CH$_{2}$OH adsorbed on Ru(0001) with an O precoverage of 11.8 nm⁻², simulation cell of 1.02 nm² in the surface plane
functional: r2SCAN+rVV10//rev-vdW-DF2
remark: the same calculation in rev-vdW-DF2 missed its lab check on clean surfaces
formation energy relative to CH$_{4}$(g), H$_{2}$O(g) and H$_{2}$(g): 1.29 eV
change in adsorbate binding energy from the clean surface (positive = weakened, negative = strengthened): 0.55 eV

interstitial O near the interface of SiO2 on Si(001) under 1.5% biaxial tension, 0.5 Å into the Si from interface 1, bonded to 2 Si at charge 0, Fermi level at the VBM of Si, against O2 molecules
functional: HISS
remark: one site in one model; includes a wider rearrangement of the stack; the defect moves or rebonds away from this site; not checked against measurements
formation energy, charge state 0: -4.77 eV

Rh(CO)$_{2}$(ads) on Rh(100)
functional: r2SCAN+rVV10//rev-vdW-DF2
remark: the same calculation in rev-vdW-DF2 missed its lab check
energy of formation from Rh(s), CH$_{4}$(g), H$_{2}$O(g) and H$_{2}$(g): 2.31 eV

Al(CH$_{3}$)$_{2}$ on Al/Rh-terminated RhAl(110) with 11.9 preadsorbed F atoms/nm², simulation cell of 1.01 nm² in the surface plane
functional: RPBE//rev-vdW-DF2
remark: the same calculation in rev-vdW-DF2 missed its lab check on clean surfaces; the surface itself rearranges; the layer rearranges into a lower form than its reference; an adsorbed state may be short-lived; the layer has a lower arrangement that the search missed; may include a further rebuilding of the surface
formation energy relative to Al(s), CH$_{4}$(g) and H$_{2}$(g): -0.75 eV

CH3CHOH adsorbed on Mo(110) precovered with 2.7 CH2CHCH2 per nm², 1.12 nm² cell
functional: rev-vdW-DF2
remark: this method missed its lab check on clean surfaces
formation energy relative to CH$_{4}$(g), H$_{2}$O(g) and H$_{2}$(g): 1.40 eV
change in adsorbate binding energy from the clean surface (positive = weakened, negative = strengthened): 0.42 eV

COOH adsorbed on Ir(211) precovered with 1.6 acac per nm², 1.82 nm² cell, acac: acetylacetonate
functional: RPBE//rev-vdW-DF2
remark: the same calculation in rev-vdW-DF2 missed its lab check on clean surfaces; the layer has a lower arrangement that the search missed; the search may have missed a lower arrangement of the layer
formation energy relative to H$_{2}$O(g), CH$_{4}$(g) and H$_{2}$(g): 1.27 eV

SiH$_{2}$SiH$_{2}$ on the Si-terminated (110) surface of Mo$_{3}$Si precovered with 5.9 O/nm², simulation cell of 1.35 nm² in the surface plane
functional: optB88-vdW//rev-vdW-DF2
remark: the same calculation in rev-vdW-DF2 missed its lab check on clean surfaces; an adsorbate has partly split
formation energy with SiH$_{4}$(g) and H$_{2}$(g) as reference states: -1.23 eV
change in adsorbate binding energy from the clean surface (positive = weakened, negative = strengthened): 0.27 eV

Ge vacancy defect near the (001) Ge/GeO$_{2}$ interface, 0.1 Å into the amorphous GeO2 from interface 2, at a site bonded to 1 Ge + 3 O, Fermi level at the VBM of Ge, against Ge
functional: HISS
remark: one site in one model; includes a wider rearrangement of the stack; not checked against measurements
formation energy, charge state 0: 0.71 eV

C interstitial near the SiO$_{2}$/4H-SiC(1$\bar{1}$00) interface, 0.6 Å into the amorphous SiO2 from interface 2, bonded to 1 C + 1 O at charge +2, bonded to 1 C + 2 Si at charge -2, Fermi level at the VBM of 4H-SiC, against graphite
functional: HSE06
remark: one site in one model; not checked against measurements
formation energy, charge state +2: 0.76 eV
formation energy, charge state +1: 1.15 eV
formation energy, charge state 0: 2.72 eV
formation energy, charge state -1: 5.66 eV

Hf(HN(CH3)2)(N(CH3)2)(NH2) adsorbed on Hf/N-terminated HfN(100)
functional: optB88-vdW//rev-vdW-DF2
remark: the same calculation in rev-vdW-DF2 missed its lab check
energy of formation from Hf(s), CH$_{4}$(g), NH$_{3}$(g) and H$_{2}$(g): -0.15 eV

N-on-O substitutional defect near the amorphous HfO$_{2}$/amorphous In$_{3}$GaZn$_{2}$O$_{8}$ heterointerface, 2.6 Å into the amorphous In3GaZn2O8 from interface 1, at a site bonded to 3 In + 1 Zn, Fermi level at the VBM of amorphous In3GaZn2O8, against N2 molecules and O2 molecules
functional: HSE06
remark: one site in one model; includes a wider rearrangement of the stack; not checked against measurements
formation energy, charge state +2: 1.68 eV
formation energy, charge state +1: 3.23 eV

CH$_{3}$CCHCCH$_{2}$ on η2-CuAl(001) with mixed Al/Cu termination (cell axes ordered b < c < a)
functional: RPBE//rev-vdW-DF2
remark: the same calculation in rev-vdW-DF2 missed its lab check
formation energy with CH$_{4}$(g) and H$_{2}$(g) as reference states: 6.27 eV

Mo((CH3)3CN)(N(CH3)2) adsorbed on Mo/Si-terminated tetragonal MoSi2(110)
functional: optB88-vdW//rev-vdW-DF2
remark: the same calculation in rev-vdW-DF2 missed its lab check
energy of formation from Mo(s), CH$_{4}$(g), NH$_{3}$(g) and H$_{2}$(g): 2.95 eV

CH$_{3}$CCHCCH$_{2}$ on Al-precovered (7.4 nm⁻²), Al-terminated RuAl(100), simulation cell of 1.07 nm² in the surface plane
functional: r2SCAN+rVV10//rev-vdW-DF2
remark: the same calculation in rev-vdW-DF2 missed its lab check on clean surfaces
formation energy with CH$_{4}$(g) and H$_{2}$(g) as reference states: 5.44 eV
change in adsorbate binding energy from the clean surface (positive = weakened, negative = strengthened): -0.53 eV

atomic H adsorbate on the Al termination of Al$_{3}$Ti(110) after preadsorption of C to an areal density of 11.4 atoms/nm², simulation cell of 1.4 nm² in the surface plane
functional: r2SCAN+rVV10//rev-vdW-DF2
remark: the same calculation in rev-vdW-DF2 missed its lab check on clean surfaces; the surface itself rearranges; may include a further rebuilding of the surface
E$_{f}$ [reference species: H$_{2}$(g)]: -0.80 eV
change in adsorbate binding energy from the clean surface (positive = weakened, negative = strengthened): -0.61 eV

cubic titanium(IV) carbide [Fm$\bar{3}$m], V$_{Ti}^{0}$, Δμ$_{i}$ ≤ 0 and vacancy E$_{f}$ ≥ 0 as the only bounds on the rich limits, no limits from other compounds
functional: PBEsol on r2SCAN geometries
remark: not checked against measurements; the vacancy reconstructs
Ti-rich formation energy: 4.61 eV
C-rich formation energy: 3.94 eV

interstitial oxygen in amorphous indium gallium zinc oxide (In:Ga:Zn = 4:2:3), at a site where it rests at charge 0 as a peroxide ion, with O bonded to In at 2.12 Å, In at 2.20 Å, In at 2.55 Å, and O bonded to Zn at 1.94 Å, In at 2.18 Å, Ga at 2.23 Å, Fermi level at the conduction band minimum, against ½O2
functional: HSE06
remark: a learned potential made the glass; not checked against measurements, and a related check on crystals missed; a single hole may be bound too weakly; one site in one model; includes a lasting rearrangement of the glass
formation energy of the defect in the -1 charge state: 0.38 eV

CF$_{3}$C(O)CHC(CF)O on the θ-CuAl$_{2}$(101) surface terminated by Al and Cu
functional: RPBE//rev-vdW-DF2
remark: the same calculation in rev-vdW-DF2 missed its lab check
reaction energy of formation from gaseous H$_{2}$O, CH$_{4}$, HF and H$_{2}$: 9.71 eV

CHCHCCH adsorbed on Pt(111)
functional: RPBE//rev-vdW-DF2
remark: the same calculation in rev-vdW-DF2 missed its lab check
formation energy with CH$_{4}$(g) and H$_{2}$(g) as reference states: 5.83 eV

interstitial O in a-InGaZnO$_{4}$ cooled at a rate of 270 K ps⁻¹, at a site where it rests at charge 0 as a peroxide ion, with O bonded to Zn at 2.01 Å, Zn at 2.05 Å, In at 2.34 Å, and O bonded to Zn at 2.06 Å, Ga at 2.14 Å, Fermi level at the conduction band minimum, against ½O2
functional: HSE06
remark: a learned potential made the glass; not checked against measurements, and a related check on crystals missed; one site in one model
formation energy of the defect in the -2 charge state: -1.15 eV

H interstitial near the amorphous La$_{2}$O$_{3}$/amorphous SiO$_{2}$ interface, z = 3.5 Å into a-SiO$_{2}$ (z = 0 at interface 2), nearest bonded atoms 1 O at q = +1 and 1 Si at q = -1, ε$_{F}$ = ε$_{VBM}$ of a-La$_{2}$O$_{3}$, μ set by molecular H$_{2}$
functional: HISS
remark: one site in one model; not checked against measurements
formation energy, charge state 0: 2.31 eV

H_i near the a-Al$_{2}$O$_{3}$/1L-MoS$_{2}$ interface, 0.4 Å into the monolayer MoS2 from interface 2, bonded to 1 O at charge +1, bonded to 1 Al at charge -1, Fermi level at the VBM of monolayer MoS2, against H2 molecules
functional: HSE06+D3(BJ)
remark: one site in one model; not converged with the cell's size; its depth differs with its charge; not checked against measurements
formation energy, charge state -1: 1.89 eV

O interstitial near the amorphous ZrO$_{2}$/amorphous Al$_{2}$O$_{3}$ interface, z = 5.1 Å into a-Al$_{2}$O$_{3}$ (z = 0 at interface 2), nearest bonded atoms 2 O at q = +2 and 3 Al at q = -2, ε$_{F}$ = ε$_{VBM}$ of a-ZrO$_{2}$, μ set by molecular O$_{2}$
functional: r²SCAN
remark: one site in one model; its depth differs with its charge; not checked against measurements
formation energy, charge state +2: 0.28 eV
formation energy, charge state +1: 0.72 eV

atomic C adsorbed on Al/Co-terminated CoAl(110) precovered with 6.6 AlCl per nm², simulation cell of 0.91 nm² in the surface plane
functional: optB88-vdW//rev-vdW-DF2
remark: the same calculation in rev-vdW-DF2 missed its lab check on clean surfaces
formation energy with CH$_{4}$(g) and H$_{2}$(g) as reference states: 1.80 eV
change in adsorbate binding energy from the clean surface (positive = weakened, negative = strengthened): 0.29 eV